{"compound": "unsupported 8-cation-layer (101) slab cleaved from ferroelectric o-Hf0.5Zr0.5O2 (Pca21)", "system": "3 H2O adsorbed for every 37 Å² of each face, alternately stacked Hf and Zr planes, polar direction parallel to c", "method": "one-shot HSE06 on r2SCAN+rVV10 orbitals and geometries", "remark": "not checked against measurements; it may have no barrier to the lower form; sensitive to the arrangement of H; only metastable; the k-mesh can miss a band edge", "electron affinity (from the bulk band edge, polarization's positive face) [eV]": -0.36, "electron affinity (from the bulk band edge, polarization's negative face) [eV]": 2.49}
{"compound": "a free-standing (011) film of 8 cation layers cut from polar orthorhombic (Pca21) ZrO2", "system": "polar axis c, with 1 × (F⁻ added on the positive face and O replaced by F on the negative face) per 38 Å² cell", "method": "HSE06 on r2SCAN+rVV10 geometries", "remark": "not checked against measurements; the k-mesh can miss a band edge", "electron affinity (from the bulk band edge, polarization's positive face) [eV]": 3.83, "electron affinity (from the bulk band edge, polarization's negative face) [eV]": 1.70}
{"compound": "a free-standing (101) film of 6 cation layers cut from tetragonal (P42/nmc) HfO2", "system": "indexed on a 3.6 × 3.6 × 5.2 Å cell, bare", "method": "one-shot HSE06 on r2SCAN+rVV10 orbitals and geometries", "remark": "not checked against measurements; the k-mesh can miss a band edge", "electron affinity (from the bulk band edge, mean of both faces) [eV]": 2.01}